Compound, Symmetry, System, Theory, Remark, Result
Cr4RuIr, "F-43m, cubic", -, r²SCAN, -, colour CIELAB (L*) 86; colour CIELAB (a*) -1; colour CIELAB (b*) 0.00; colour CIELAB (C*) 1
Cs2Na3TlO4, P21/c, -, r²SCAN, -, elastic constant (C46) 3.6 GPa
Ba5MgGa2, "I4/mcm, tetragonal", -, r²SCAN, -, magnetisation 0.027 T; spin polarisation at Fermi level 6 %
Sc4BiP3, "P63/mmc, hexagonal", -, r²SCAN, -, unscreened plasma energy of free electrons 2.92 eV; least unscreened plasma energy over polarisations 1.00 eV; lowest plasmon 17.00 eV; sunlight absorbed by an opaque piece 54 %; daylight through a 10 nm film 31 %; width of hyperbolic range 0.20 eV
Zn2P2S6, P-1, -, r2SCAN+rVV10, -, nearest neighbours (P–S) 2.00 Å; nearest neighbours (Zn–S) 2.30 Å
Mg2Pt4In3, "Cmce, orthorhombic", -, r²SCAN, -, mean Bader charge (Mg) 1.60 e; mean Bader charge (Pt) -1.29 e; mean Bader charge (In) 0.65 e
Cu6SnGe, "P-6m2, hexagonal", 119Sn Mössbauer spectroscopy, r²SCAN, -, isomer shift against CaSnO3 or SnO2 (Sn) 1.53 mm/s; quadrupole splitting (Sn) 0.00 mm/s
SrCa2MgBr8, "P2/m, monoclinic", -, r2SCAN+rVV10, -, distance to the next valence band 0.00 eV
MgSc2Zr3N6, "C2/m, monoclinic", -, r²SCAN, "metallic, and in good metals electrons carry most of the heat", bulk over shear modulus 1.36; longitudinal sound speed 8.87 km/s; transverse sound speed 5.41 km/s; mean sound speed 5.97 km/s; Debye temperature 785 K; minimum lattice thermal conductivity 2.1 W/(m K)
K3NbTe4, "I-43m, cubic", -, r2SCAN+rVV10, -, field gradient Vzz (K) -1.99 ×10²¹ V/m²; field gradient's asymmetry (K) 0.00; quadrupole coupling size (K) 2.90 MHz; highest NQR line (K) 1.45 MHz; field gradient Vzz (Nb) 0.00 ×10²¹ V/m²; field gradient Vzz (Te) 3.94 ×10²¹ V/m²
Ba2Ga5Al3, "Ibam, orthorhombic", -, r²SCAN, -, permittivity at 633 nm (ε1) 4.3; permittivity at 633 nm (ε2) 28
NaMoCl6, "P42/m, tetragonal", -, r2SCAN+U+rVV10, -, energy above hull 24 meV/atom; density 2.74 g/cm³